First-principles data

According to optPBE-vdW, Cd substituting for Fe in Sr2FeNbO6 [Fm-3m] (1 in 4) (remark: doubtful: it includes the strain energy of another functional's geometry) has a substitution energy of 2.40 eV. According to PET-OMat-S (machine-learned potential), germanium-site aluminum (Al_Ge) (site 2 of 3) in SnGe3Te4 [Pm] (1/12 substitution) (remark: doubtful: it includes the strain energy of another functional's geometry) has a substitution energy of -0.07 eV. At the DFT-PBEsol level, arsenic-site silicon (Si_As) (site 1 of 2) in B5N3As2 [Cm] (1/6 substitution) shows a substitution energy of -0.83 eV. According to MACE-MPA-0 (machine-learned potential), In2AlAs3(10-10) surface [P-3m1] (thickness t = 13.6 Å) has a surface energy of 0.33 J/m2. At the hybrid DFT (HSE06) level, barium-site rubidium (Rb_Ba) (site 1 of 2) in BaAlGe [P6_3/mmc] (1/16 substitution) (remark: doubtful: it includes the strain energy of another functional's geometry) shows a substitution energy of 1.54 eV. At the r²SCAN+D3(BJ) level, an isolated sheet of V2CdBr6 [C2/m] (N = 2 layers) (remark: not the ground state) shows an electron affinity of 3.26 eV. According to DFT (r2SCAN), CsCl-type TmCd [Pm-3m] has a density of states within about 0.4 eV of the Fermi level of 2.425 states/eV per atom, a spin polarisation near the Fermi level of -77.49 % and a largest spin moment on one atom of 1.476 μB. According to hybrid DFT (HSE06), WMoPd4(110) surface [P4/mmm] (thickness t = 7.7 Å) has a computed band gap of 0.00 eV.